Compound & System & Theory & Remark & Result \\
\hline
Si$_{32}$C$_{16}$O$_{48}$H$_{32}$ model of organosilicate glass (SiCOH) in which one bridge in four is CH$_{2}$ & one Kr atom, one cell's bottleneck, ring composition 8 Si, 2 C, 6 O, center 1.7 Å from the nearest unperturbed host atom, shortest guest–host distance 2.77 Å (Kr–H) & rev-vdW-DF2 on r2SCAN+rVV10 geometries & not checked against measurements; the glass is a bond-switching model & barrier to permeation (highest point of the easiest path through the glass, relative to the free gas) 1.07 eV; barrier to diffusion (highest point of the easiest path through the glass, relative to the lowest site) 1.29 eV \\
phosphosilicate glass with one P to eight Si (modelled as Si32P4O74) & one H2 molecule & r2SCAN+rVV10 & not checked against measurements; the glass is a bond-switching model & barrier to permeation (highest point of the easiest path through the glass, relative to the free gas, median over 5 cells) 0.35 eV; barrier to permeation with zero-point energy (highest point of the easiest path through the glass, relative to the free gas, median over 5 cells) 0.48 eV; barrier to diffusion (highest point of the easiest path through the glass, relative to the lowest site, median over 5 cells) 0.48 eV; barrier to diffusion with zero-point energy (highest point of the easiest path through the glass, relative to the lowest site, median over 5 cells) 0.54 eV \\
methyl-terminated OSG (SiCOH) with Me/Si ≈ 0.33 (Si$_{30}$C$_{10}$O$_{55}$H$_{30}$ cell) & one H2 molecule, at one supercell's bottleneck, with a closest H–H contact of 2.19 Å and its centre 2.01 Å from the nearest atom of the empty host & r2SCAN on r2SCAN+rVV10 geometries & not checked against measurements; the glass is a bond-switching model & barrier to permeation (highest point of the easiest path through the glass, relative to the free gas) 0.09 eV; barrier to diffusion (highest point of the easiest path through the glass, relative to the lowest site) 0.13 eV \\
borophosphosilicate glass (Si$_{28}$B$_{6}$P$_{4}$O$_{75}$, B:P:Si = 3:2:14) & one CH4 molecule, migration bottleneck in a single cell, within a ring of 5 Si, 1 B, 1 P and 7 O, nearest atom of the unperturbed glass 1.93 Å from the center, H–O the shortest contact at 2.10 Å & PBE0-D3(BJ) on r2SCAN+rVV10 geometries & not checked against measurements; the glass is a bond-switching model & barrier to permeation (highest point of the easiest path through the glass, relative to the free gas) 1.31 eV; barrier to diffusion (highest point of the easiest path through the glass, relative to the lowest site) 1.51 eV \\
porous organosilicate glass (SiCOH) with a CH3:Si ratio of 2:3 (Si$_{27}$C$_{18}$O$_{45}$H$_{54}$ model) & one NH3 molecule, at one supercell's bottleneck, with a closest H–H contact of 2.25 Å and its centre 1.75 Å from the nearest atom of the empty host & rev-vdW-DF2 on r2SCAN+rVV10 geometries & not checked against measurements; the glass is a bond-switching model; one of the path's saddles is unconfirmed, so the barrier may be too low & barrier to permeation (highest point of the easiest path through the glass, relative to the free gas) -0.11 eV; barrier to diffusion (highest point of the easiest path through the glass, relative to the lowest site) 0.22 eV \\
a-Si:H with C_H = 10 at.% (simulation cell: H$_{12}$Si$_{108}$) & one H2 molecule, at the bottleneck of a single glass model, 15-ring of Si atoms, centered 1.4 Å from the nearest atom of the undeformed glass, closest gas–glass pair H–H at 1.62 Å & PBE0-D3(BJ) on r2SCAN+rVV10 geometries & not checked against measurements; a learned potential made the glass; for the intact gas, which may also react with the glass & barrier to permeation (highest point of the easiest path through the glass, relative to the free gas) 0.71 eV; barrier to diffusion (highest point of the easiest path through the glass, relative to the lowest site) 0.78 eV \\
amorphous SiO2 with one OH group to six Si (modelled as Si36O75H6) & one He atom, at one cell's bottleneck, in a ring of 9 Si and 9 O atoms, centred 2.05 Å from the nearest atom of the undisturbed glass, closest contact He to O 2.33 Å & r2SCAN on r2SCAN+rVV10 geometries & not checked against measurements; the glass is a bond-switching model & barrier to permeation (highest point of the easiest path through the glass, relative to the free gas) 0.32 eV; barrier to diffusion (highest point of the easiest path through the glass, relative to the lowest site) 0.32 eV \\
amorphous hydrogenated silicon carbonitride (a-SiCN:H) containing 21 at.% hydrogen (Si$_{46}$N$_{32}$C$_{26}$H$_{28}$ model) & one Xe atom, one cell's bottleneck, ring composition 10 Si, 5 C, 5 N, center 1.66 Å from the nearest unperturbed host atom, shortest guest–host distance 2.37 Å (Xe–H) & PBE0-D3(BJ) on r2SCAN+rVV10 geometries & not checked against measurements; the glass is a bond-switching model; counted from a lower form of the glass & barrier to permeation (highest point of the easiest path through the glass, relative to the free gas) 3.32 eV; barrier to diffusion (highest point of the easiest path through the glass, relative to the lowest site) 3.79 eV \\
FSG dielectric (SiOF) with [F] = 7 at.% (Si$_{36}$F$_{8}$O$_{68}$) & one Ar atom, one amorphous cell, at the diffusion path's bottleneck, nearest atom 2.44 Å from its center in the gas-free matrix, minimum penetrant–matrix distance Ar–F 2.76 Å & r2SCAN on r2SCAN+rVV10 geometries & not checked against measurements; the glass is a bond-switching model & barrier to permeation (highest point of the easiest path through the glass, relative to the free gas) 0.48 eV; barrier to diffusion (highest point of the easiest path through the glass, relative to the lowest site) 0.56 eV \\
SiO$_{2}$ in a low-density amorphous state & one Ar atom & rev-vdW-DF2 on r2SCAN+rVV10 geometries & not checked against measurements; the glass is a bond-switching model; in some cells the top is approximate, as no saddle converged & barrier to permeation (highest point of the easiest path through the glass, relative to the free gas, median over 5 cells) 0.10 eV; barrier to diffusion (highest point of the easiest path through the glass, relative to the lowest site, median over 5 cells) 0.35 eV \\
Si$_{4}$O$_{5}$N$_{2}$ (amorphous) & one HF molecule, diffusion bottleneck of a single cell, in an Si8N1O7 ring, centered 2.34 Å from the closest atom of the guest-free glass, closest contact d(H–O) = 1.80 Å & r2SCAN on r2SCAN+rVV10 geometries & not checked against measurements; a learned potential made the glass; for the intact gas, which may also react with the glass; one of the path's saddles is unconfirmed, so the barrier may be too low; the top is approximate, as no saddle converged & barrier to permeation (highest point of the easiest path through the glass, relative to the free gas) 0.12 eV; barrier to diffusion (highest point of the easiest path through the glass, relative to the lowest site) 0.56 eV \\
amorphous Si3N4 & one He atom, at one cell's bottleneck, in a ring of 4 Si and 4 N atoms, centred 1.75 Å from the nearest atom of the undisturbed glass, closest contact He to N 1.98 Å & PBE0-D3(BJ) on r2SCAN+rVV10 geometries & not checked against measurements; a learned potential made the glass & barrier to permeation (highest point of the easiest path through the glass, relative to the free gas) 2.12 eV; barrier to diffusion (highest point of the easiest path through the glass, relative to the lowest site) 2.05 eV \\
Al$_{2}$O$_{3}$ (amorphous) & one N2 molecule, diffusion bottleneck in one simulation cell, ring of 5 Al + 5 O, center 1.66 Å from the nearest unperturbed host atom, closest contact d(N–Al) = 2.02 Å & rev-vdW-DF2 on r2SCAN+rVV10 geometries & not checked against measurements; a learned potential made the glass; bonds of the glass change; for the intact gas, which may also react with the glass; the gas is partly an ion, which semilocal DFT favours; a lower path may be missing & barrier to permeation (highest point of the easiest path through the glass, relative to the free gas) 5.02 eV; barrier to diffusion (highest point of the easiest path through the glass, relative to the lowest site) 4.11 eV \\
a-SiO_x with x = 1.5 (simulation cell: Si$_{44}$O$_{66}$) & one H2 molecule, one amorphous cell, at its Si7O7 ring bottleneck, nearest atom 2.29 Å from the center in the gas-free matrix, minimum penetrant–matrix distance H–O 2.36 Å & r2SCAN on r2SCAN+rVV10 geometries & not checked against measurements; the glass is a bond-switching model & barrier to permeation (highest point of the easiest path through the glass, relative to the free gas) 0.39 eV; barrier to diffusion (highest point of the easiest path through the glass, relative to the lowest site) 0.44 eV \\
Zr$_{2}$Al$_{2}$O$_{7}$ (amorphous) & one He atom, migration bottleneck of one amorphous cell, 2 Al, 2 Zr and 4 O in the ring, nearest atom of the unperturbed glass 1.59 Å from the centre, shortest contact He···Al = 1.74 Å & PBE0-D3(BJ) on r2SCAN+rVV10 geometries & not checked against measurements; a learned potential made the glass; bonds of the glass change & barrier to permeation (highest point of the easiest path through the glass, relative to the free gas) 1.99 eV; barrier to diffusion (highest point of the easiest path through the glass, relative to the lowest site) 1.51 eV \\
SiOCN (amorphous, 11 at% H, model formula Si$_{40}$O$_{40}$N$_{18}$C$_{10}$H$_{14}$) & one H2 molecule, site: one cell's bottleneck, ring: 9 Si, 6 N, 3 O, center to nearest atom of undisturbed glass: 1.67 Å, shortest contact: H–H 1.83 Å & rev-vdW-DF2 on r2SCAN+rVV10 geometries & not checked against measurements; the glass is a bond-switching model & barrier to permeation (highest point of the easiest path through the glass, relative to the free gas) 0.29 eV; barrier to diffusion (highest point of the easiest path through the glass, relative to the lowest site) 0.45 eV \\
hydrogenated amorphous silicon carbonitride (SiCN:H) with 39% H (modelled as Si36N22C28H54) & one triplet O2 molecule & r2SCAN+rVV10 & not checked against measurements; the glass is a bond-switching model; the search can miss sites where the gas takes an electron or reacts & barrier to permeation (highest point of the easiest path through the glass, relative to the free gas, median over 5 cells) 0.22 eV; barrier to permeation with zero-point energy (highest point of the easiest path through the glass, relative to the free gas, median over 5 cells) 0.25 eV; barrier to diffusion (highest point of the easiest path through the glass, relative to the lowest site, median over 5 cells) 0.43 eV; barrier to diffusion with zero-point energy (highest point of the easiest path through the glass, relative to the lowest site, median over 5 cells) 0.44 eV \\
amorphous Si-O-C network in which 9% of the atoms are C and none are H (model stoichiometry Si$_{42}$C$_{10}$O$_{64}$) & one N2 molecule, diffusion bottleneck of a single cell, in an Si12C1O11 ring, centered 2.82 Å from the closest atom of the guest-free glass, closest contact d(N–O) = 2.90 Å & rev-vdW-DF2 on r2SCAN+rVV10 geometries & not checked against measurements; the glass is a bond-switching model; for the intact gas, which may also react with the glass; the top is approximate, as no saddle converged & barrier to permeation (highest point of the easiest path through the glass, relative to the free gas) -0.04 eV; barrier to diffusion (highest point of the easiest path through the glass, relative to the lowest site) 0.24 eV \\
amorphous silicon nitride with 20 at.% incorporated H (SiN:H, simulated as Si$_{44}$N$_{62}$H$_{26}$) & one CH4 molecule, bottleneck aperture in one simulation box, ringed by 9 Si and 9 N atoms, centered 1.23 Å from the closest atom of the empty glass, 1.59 Å H-to-H closest contact & PBE0-D3(BJ) on r2SCAN+rVV10 geometries & not checked against measurements; the glass is a bond-switching model & barrier to permeation (highest point of the easiest path through the glass, relative to the free gas) 2.96 eV; barrier to diffusion (highest point of the easiest path through the glass, relative to the lowest site) 2.76 eV \\
ZrO$_{2}$ (amorphous) & one Ar atom, one amorphous cell, at its Zr5O5 ring bottleneck, nearest atom 0.95 Å from the center in the gas-free matrix, minimum penetrant–matrix distance Ar–O 2.41 Å & r2SCAN on r2SCAN+rVV10 geometries & not checked against measurements; a learned potential made the glass; bonds of the glass change; a lower path may be missing & barrier to permeation (highest point of the easiest path through the glass, relative to the free gas) 5.46 eV; barrier to diffusion (highest point of the easiest path through the glass, relative to the lowest site) 4.00 eV \\
amorphous HfSiO4 & one H2O molecule, at one cell's bottleneck, in a ring of 7 Si and 7 O atoms, centred 2.25 Å from the nearest atom of the undisturbed glass, closest contact H to O 2.01 Å & rev-vdW-DF2 on r2SCAN+rVV10 geometries & not checked against measurements; a learned potential made the glass; for the intact gas, which may also react with the glass; one of the path's saddles is unconfirmed, so the barrier may be too low; a lower path may be missing & barrier to permeation (highest point of the easiest path through the glass, relative to the free gas) 0.15 eV; barrier to diffusion (highest point of the easiest path through the glass, relative to the lowest site) 1.28 eV \\
SiBCN (amorphous, 8 at% H, model formula Si$_{28}$B$_{24}$N$_{54}$C$_{8}$H$_{10}$) & one NH3 molecule, at one cell's bottleneck, in a ring of 6 Si, 3 B, 2 C and 7 N atoms, centred 1.44 Å from the nearest atom of the undisturbed glass, closest contact N to H 1.99 Å & r2SCAN on r2SCAN+rVV10 geometries & not checked against measurements; the glass is a bond-switching model; for the intact gas, which may also react with the glass & barrier to permeation (highest point of the easiest path through the glass, relative to the free gas) 0.87 eV \\
Ta$_{2}$O$_{5}$ (amorphous) & one He atom, one amorphous cell, at its Ta5O5 ring bottleneck, nearest atom 1.88 Å from the center in the gas-free matrix, minimum penetrant–matrix distance He–O 2.15 Å & PBE0-D3(BJ) on r2SCAN+rVV10 geometries & not checked against measurements; a learned potential made the glass & barrier to permeation (highest point of the easiest path through the glass, relative to the free gas) 0.75 eV; barrier to diffusion (highest point of the easiest path through the glass, relative to the lowest site) 0.75 eV \\
HfO$_{2}$ (amorphous) & one H2 molecule, one amorphous cell, at its Hf4O4 ring bottleneck, nearest atom 1.61 Å from the center in the gas-free matrix, minimum penetrant–matrix distance H–O 1.82 Å & PBE0-D3(BJ) on r2SCAN+rVV10 geometries & not checked against measurements; a learned potential made the glass; for the intact gas, which may also react with the glass & barrier to permeation (highest point of the easiest path through the glass, relative to the free gas) 1.82 eV; barrier to diffusion (highest point of the easiest path through the glass, relative to the lowest site) 1.76 eV \\